| compound | case | method | remark | vertical (0 → -1) level relative to the valence band maximum of 4H-SiC [eV] | relaxation energy after the vertical transition from charge 0 to -1 [eV] | vertical (-1 → 0) level relative to the valence band maximum of 4H-SiC [eV] | relaxation energy after the vertical transition from charge -1 to 0 [eV] | ΔQ between the relaxed geometries of charge states 0 and -1 [amu^½ Å] |
|---|---|---|---|---|---|---|---|---|
| a C vacancy near the interface of nitrided SiO2 on the polar faces of 4H-SiC | 3.8 Å into the 4H-SiC from interface 1, the Si face, (0001), of 4H-SiC against nitrided SiO2, at a site bonded to 4 Si | hybrid DFT (HSE06) | one site in one model; a metastable level; this method missed its lab check; includes rebonding | 3.23 | 0.55 | 1.84 | 0.83 | 2.8 |